Simulation summary

compound & symmetry & method & Ag-projected mean phonon frequency [cm⁻¹] & Ni-projected mean phonon frequency [cm⁻¹] & Ge-projected mean phonon frequency [cm⁻¹] & S-projected mean phonon frequency [cm⁻¹] \\
\hline
Ag$_{2}$NiGeS$_{4}$ & P1 & DFT-r2SCAN & 70 & 168 & 200 & 255 \\